First-principles data

According to DFT-r2SCAN, cesium lithium sulfate (CsLiSO4) (P31c, No. 159) has an E_f of -2.05 eV per atom.

According to r²SCAN+U, Fe4MnMgO8 (C2/m, No. 12) has an E_f of -1.95 eV per atom.

At the r²SCAN+rVV10 level, ThYAsTe2 (R3m, No. 160) shows an E_f of -1.49 eV per atom.

At the DFT-r2SCAN level, Ba2Fe2O5 (Pbam) shows an E_f of -2.33 eV per atom.

According to r²SCAN+rVV10, HgC2N2 (I-42d, No. 122) has an E_f of 0.57 eV per atom. In the lab, it shows a formation enthalpy of 61.8 kcal/mol.

At the r²SCAN+U+rVV10 level, RuMn2Br7 (C2/m, No. 12) shows an E_f of -0.89 eV per atom.

According to DFT-r2SCAN, ZrGa2O4 (P2/m, No. 10) has an E_f of -2.55 eV per atom.

According to r²SCAN+rVV10, Hf4As2Te3 (R3m, No. 160) has an E_f of -1.02 eV per atom.

According to DFT-r2SCAN, CuLaNaTe4 (P4/nmm, No. 129) has an E_f of -0.97 eV per atom.

According to DFT-r2SCAN, Th4Ce4La3 (I4/mmm, No. 139) has an E_f of 0.05 eV per atom.

According to DFT-r2SCAN, BaCdAu2C6N6 (P1, No. 1) has an E_f of 0.05 eV per atom.

At the DFT-r2SCAN level, AlIr2Y6 (Immm, No. 71) shows an E_f of -0.62 eV per atom.

At the DFT-PBEsol level, CrBa2F6 (P-1, No. 2) shows an E_f of -3.29 eV per atom.

At the DFT-r2SCAN level, Cu2CaO4 (Cmmm, No. 65) shows an E_f of -1.43 eV per atom.

According to r²SCAN+rVV10, PbZnO4H4 (C2, No. 5) has an E_f of -1.21 eV per atom.

According to DFT-PBE, BaFe2O4·H2O (P1, No. 1) has an E_f of -1.58 eV per atom.

At the DFT-r2SCAN level, L12 Ni3Ge (Pm-3m) shows an E_f of -0.24 eV per atom. Measurements on it find a formation enthalpy of -117 kJ/mol.

At the HSEsol level, Cs2Cu2TiSe4 (P42/mcm) shows an E_f of -1.14 eV per atom.

At the DFT-r2SCAN level, Pd3TmH (P63/mmc, No. 194) shows an E_f of -0.80 eV per atom.

At the DFT-PBE level, Nb2Tm4O11 (P1, No. 1) shows an E_f of -3.26 eV per atom.

At the r²SCAN+U level, VO (Amm2) shows an E_f of -2.10 eV per atom. When VO (face-centred cubic, Fm-3m) is measured, the formation enthalpy is -431.8 kJ/mol (298 K).

According to r²SCAN+rVV10, Bi2PdK2 (Cmmm, No. 65) has an E_f of -0.40 eV per atom.

At the r²SCAN+rVV10 level, Cs4FeS5 (P-1) shows an E_f of -1.11 eV per atom.

At the DFT-r2SCAN level, Na2LiBO3 (P21/m) shows an E_f of -2.19 eV per atom.

At the r²SCAN+rVV10 level, Cr3COF3 (Imm2, No. 44) shows an E_f of -1.91 eV per atom.

At the DFT-r2SCAN level, ZrAgCsSe3 (Cmcm, No. 63) shows an E_f of -1.25 eV per atom.

According to DFT-PBE, InAuLi2 (F-43m, No. 216) has an E_f of -0.48 eV per atom.

At the DFT-r2SCAN level, delafossite silver indium oxide shows an E_f of -1.24 eV per atom.

At the DFT-r2SCAN level, Lu2Fe3Ga (P63/mmc) shows an E_f of -0.23 eV per atom.

At the DFT-PBE level, cubic cesium antimonide shows an E_f of -0.34 eV per atom.

At the DFT-r2SCAN level, barium iron molybdate (Ba2FeMoO6) (P-6m2, No. 187) shows an E_f of -2.50 eV per atom.

At the r²SCAN+rVV10 level, MnUC2 (Pnma, No. 62) shows an E_f of -0.19 eV per atom.